1. Mn₃Cu₂Mg₃ (space group Immm): DFT-r2SCAN atomic volume 16.2 Å3/atom
2. Ni2PdCuSn4 (space group P-3m1): DFT-PBEsol B_0 118 GPa